DFT results

With HSE06+D3, we obtain for RhW7S16 in P1, No. 1 a computed band gap of 0.00 eV.
Calculations on CaCu3Se3 in R-3, No. 148 with HSE06 yield a computed band gap of 0.00 eV.